Calculated properties

Crystal, Space group, System, Functional, Remark, Result
LaHfGe3, P63/mmc, "neutral Hf vacancy, 30-atom cell", r2SCAN meta-GGA, -, average DOS within approximately ±0.4 eV of the Fermi level 0.348 states/eV per atom
Hf2NiZnN, P4/nmm, "(100) surface, 13.6 Å film", HSE06 hybrid DFT, -, theoretical band-gap energy 0.00 eV
gallium antimonide, -, "Te incorporated on the Sb sublattice, sublattice concentration 1/16", DFT (PBEsol), doubtful, substitutional energy 0.30 eV
W2Mo3S6Se4, Cm, "sheet, 1 layer", EV93, -, electron affinity χ 3.56 eV